Simulation summary

Calculations on a C atom (bonded to 3 Si at 1.78 Å; 2.0 Å from the defect's centre; 3.2 Å into the 4H-SiC from the interface at the C face (000-1) of 4H-SiC) at a Si vacancy (charge -3; spin moment 1 μB; 3.8 Å into the 4H-SiC from the interface at the C face (000-1) of 4H-SiC) in a stack of SiO2 on the basal planes of 4H-SiC with PBEsol ΔSCF on HSE06 geometries (remark: atoms' shifts narrowly missed their lab check; one small model of the interface) yield a ΔE_B^initial(C 1s) vs. the same atom without the defect of -2.61 eV and a final-state relaxation contribution to the C 1s BE shift vs. the same atom with no defect of -0.33 eV.